Computed values

With scalar-relativistic r²SCAN, we obtain for the manganese–niobium neutral-atom pair in isolation (sign convention: + for a positive Nb end, state: lowest found) a dipole moment with the atoms 1.2 Å apart of 0.44 D, a dipole moment with the atoms 1.3 Å apart of 0.51 D, a dipole moment with the atoms 1.4 Å apart of 0.59 D, a dipole moment with the atoms 1.5 Å apart of 0.69 D, a dipole moment with the atoms 1.6 Å apart of 0.82 D and a dipole moment with the atoms 1.8 Å apart of 1.04 D.